First-principles data

compound & symmetry & method & excess of the least direct gap over the band gap by DD-r2SCANH [eV] \\
\hline
CaBr2 & Pnma & DD-r2SCANH with spin-orbit coupling & 0.00 \\
Sr$_2$BiVO$_6$ & Cmc2$_1$ & DD-r2SCANH with spin-orbit coupling & 0.01 \\
CuGaGeS$_4$ & I$\bar{4}$ & DD-r2SCANH with spin-orbit coupling & 0.00 \\
Tl3TaO4 & P63 & DD-r2SCANH with spin-orbit coupling & 0.33 \\
Tl$_2$Si$_2$O$_7$ & C2/m & DD-r2SCANH with spin-orbit coupling & 0.65 \\
Na$_5$NbO$_5$ & C2/c & DD-r2SCANH with spin-orbit coupling & 0.00 \\
RbAgF$_6$ & R$\bar{3}$ & DD-r2SCANH with spin-orbit coupling & 0.00 \\
CsAgF$_6$ & R$\bar{3}$ & DD-r2SCANH with spin-orbit coupling & 0.05 \\